Sb on Si's site near the interface of SiO2 on Si0.75Ge0.25(001) strained to Si, 1.7 Å into the amorphous SiO2 from interface 1, at a site bonded to 4 O; TASK (remark: one site in one model; shallow levels aren't counted; includes a wider rearrangement of the stack); stable charge with the Fermi level at the VBM of Si0.75Ge0.25 0.00 e; stable charge with the Fermi level at the CBM of Si0.75Ge0.25 -1 e
hydrogen interstitial (H_i) in the vicinity of the interface between HfO2/SiO2 and Si0.75Ge0.25(001) coherently strained to silicon, 0.3 Å into the amorphous SiO2 from interface 4, the lower (001) face of Si0.75Ge0.25 against SiO2, bonded to 1 O at charge +1, bonded to 1 Si at charge -1; HISS (remark: one site in one model; shallow levels aren't counted; its depth differs with its charge); stable charge with the Fermi level at the VBM of Si0.75Ge0.25 1 e; stable charge with the Fermi level at the CBM of Si0.75Ge0.25 -1 e